Calculated properties

RbCrO3Cl [P21/c], (100) surface, ending in O over Rb by DFT (r2SCAN) -> energy of filled surface states above the top of the valence band 0.29 eV, mean in-plane tensile surface stress 0.0 N/m
Ba3ZnNb2O9 [P-3m1], O vacancy, site 6i at 0.17 0.83 0.68 by hybrid DFT (HSE06) (remark: further charges may be stable) -> ε(2+/+) − E_v 3.67 eV, E_c − ε(2+/+) 0.68 eV, ε(+/0) − E_v 3.78 eV, E_c − ε(+/0) 0.57 eV